DFT results

formula; symmetry; case; method; result; observed
orthorhombic Mo2ZrO8; -; -; DFT-r2SCAN; compression modulus 58 GPa; Mo2ZrO8 (α, P-31c): bulk modulus 17 GPa
Be3ZnTe4; P-43m, cubic; -; DFT-HSE06; "theoretical lowest direct bandgap 2.70 eV; theoretical band gap with SOC 2.39 eV"; -
Mn3NiMgO8; R-3m, rhombohedral; -; r2SCAN+U; theoretical band-gap energy 2.1 eV; -
Tb5AsSe5; C2/m, monoclinic; -; r2SCAN+rVV10; "calculated density 7.38 g/cm^3; E_compound − E_competing phases -10 meV per atom; density of states at the Fermi energy 0.27 per eV per atom"; -
Cd5Se4S(11-20) surface; P3m1, trigonal; -; r2SCAN+rVV10; specific surface energy 0.5 J/m²; -
wurtzite AlN; P63mc, hexagonal; -; DFT-r2SCAN; "r2SCAN phonon thermal conductivity in the a direction at 300 K from Boltzmann transport theory 349.62 W/m-K; b-axis lattice thermal conductivity at 300 K from the Boltzmann transport equation with r2SCAN 349.62 W/m-K; phonon thermal conductivity along the c axis at 300 K from r2SCAN Boltzmann transport calculations 311.57 W/m-K; r2SCAN BTE mean free path Λ_50 at 50% thermal conductivity accumulation at 300 K 273.1 nm; isotope-pure κ_ph at T = 300 K, averaged over directions (BTE, r2SCAN) 337.26 W/m-K; four-phonon (4ph) share of scattering among the phonons responsible for heat transport at 300 K from the Peierls–Boltzmann equation in r2SCAN 2.1 %"; thermal conductivity 180 W/(m K) (ceramic, sintered), thermal conductivity 170 W/(m K) (manufacturer's data)
AlCd2AgS4; Pmn21, orthorhombic; temperature: 300; Boltzmann equation in r2SCAN; "directionally averaged lattice thermal conductivity κ_L at 300 K from the r2SCAN phonon BTE 1.79 W/m-K; minimum principal component of κ_ph(300 K) from the BTE at the r²SCAN level 1.59 W/m-K; r2SCAN Boltzmann-transport lattice thermal conductivity anisotropy (highest/lowest direction) at 300 K 1.20; mean relative phonon linewidth at 300 K (r2SCAN) 2.9 %; r2SCAN coherence fraction κ_C/(κ_P + κ_C) at 300 K 6.09 %"; -
InAgTeS(101) surface; I212121, orthorhombic; -; DFT-r2SCAN; specific surface energy 0.3 J/m²; -